Computed values

HSE06 run on trigonal Pd₂Ga₂Al [P3̄m1, #164], (0001) face, 10.3 Å thick film (remark: doubtful: it includes the strain energy of another functional's geometry) finished: specific surface energy = 1.31 J/m^2
PET-MAD-S 1.6 (machine-learned potential) run on tetragonal BaCuAlSi₂ [I4̄m2, #119], (1 0 0) face, 6.5 Å thick film finished: specific surface energy = 0.93 J/m^2
LDA run on monoclinic Ir₂In₅ [C2/c, #15], (0 0 1) face, 3.8 Å thick film (remark: doubtful: it includes the strain energy of another functional's geometry) finished: specific surface energy = 1.29 J/m^2
PET-MAD-S 1.6 (machine-learned potential) run on FrNa2SbS4 [I-42m], (100) surface, 3.7 Å film finished: specific surface energy = 0.29 J/m^2
SG4 run on hexagonal YSc₂Al₆ [P6/mmm, #191], (101̄0) face, 13.4 Å thick film (remark: doubtful: it includes the strain energy of another functional's geometry) finished: specific surface energy = 1.47 J/m^2
PET-MAD-S 1.6 (machine-learned potential) run on orthorhombic Ba₃Al₂GeSi [Imm2, #44], (0 1 0) face, 12.5 Å thick film finished: specific surface energy = 0.82 J/m^2
HSE06 run on monoclinic Ag₂CdGeSe₃Te [Cm, #8], (0 1 0) face, 4.2 Å thick film finished: specific surface energy = 0.36 J/m^2
r2SCAN run on RuCuO4 [P21/c], (001) surface, 10.3 Å film finished: specific surface energy = 0.91 J/m^2
HSE06 run on tetragonal Cu₂PSe₄ [I4̄2m, #121], (1 0 1) face, 9.7 Å thick film (remark: doubtful: it includes the strain energy of another functional's geometry) finished: specific surface energy = 0.17 J/m^2
vdW-DF2 run on monoclinic CaV₃O₈ [C2/m, #12], (1 1 0) face, 9.3 Å thick film (remark: doubtful: it includes the strain energy of another functional's geometry) finished: specific surface energy = 1.03 J/m^2
HSE12s run on rhombohedral CrNbCN [R3m, #160], (112̄0) face, 4.6 Å thick film (remark: doubtful: it includes the strain energy of another functional's geometry) finished: specific surface energy = 3.84 J/m^2
HSE06 run on tetragonal Fe₅Co₃Pd₂ [P4/mmm, #123], (1 0 1) face, 10.8 Å thick film (remark: doubtful: it includes the strain energy of another functional's geometry) finished: specific surface energy = 2.18 J/m^2
PET-MAD-S 1.6 (machine-learned potential) run on tetragonal SrMg₂InSn [I4mm, #107], (1 0 0) face, 9.3 Å thick film finished: specific surface energy = 0.82 J/m^2
vdW-DF3-opt1 run on orthorhombic Rh₅CuAl₆ [Immm, #71], (0 0 1) face, 12.8 Å thick film (remark: doubtful: it includes the strain energy of another functional's geometry) finished: specific surface energy = 1.79 J/m^2
r²SCAN+SOC run on tetragonal Sc₅Ir₄Ga [P4/mmm, #123], (1 1 0) face, 6.8 Å thick film (remark: doubtful: it includes the strain energy of another functional's geometry) finished: specific surface energy = 1.78 J/m^2
PET-OMAD-S (machine-learned potential) run on orthorhombic MoP₂ [Cmc2₁, #36], (1 0 0) face, 9.4 Å thick film finished: specific surface energy = 2.37 J/m^2
r2SCAN run on rhombohedral CoNi₂Cu [R3̄m, #166], (112̄0) face, 7.4 Å thick film finished: specific surface energy = 2.34 J/m^2
HSE12s run on tetragonal CaScTaIr₂ [I4̄m2, #119], (1 0 0) face, 4.3 Å thick film (remark: doubtful: it includes the strain energy of another functional's geometry) finished: specific surface energy = 1.54 J/m^2
PBEsol run on monoclinic Tl₂ZrSe₃ [P2₁/m, #11], (0 1 0) face, 4.0 Å thick film finished: specific surface energy = 0.30 J/m^2
SevenNet-l3i5 (machine-learned potential) run on hexagonal BaIrGa₂ [P6₃/mmc, #194], (101̄0) face, 7.4 Å thick film finished: specific surface energy = 0.74 J/m^2
rev-vdW-DF2 run on orthorhombic Rb₂CuTaS₄ [Fddd, #70], (1 0 0) face, 6.9 Å thick film (remark: doubtful: it includes the strain energy of another functional's geometry) finished: specific surface energy = 1.08 J/m^2
r²SCAN+SOC run on beta-MoGe2 [I4/mmm], (100) surface, 9.9 Å film finished: specific surface energy = 2.09 J/m^2
PBEsol run on cubic Te [Pm3̄m, #221], (0 0 1) face, 16.2 Å thick film finished: specific surface energy = 0.24 J/m^2
HSE06 run on Y6RuSb2 [P-62m], (10-10) surface, 21.1 Å film (remark: doubtful: it includes the strain energy of another functional's geometry) finished: specific surface energy = 0.79 J/m^2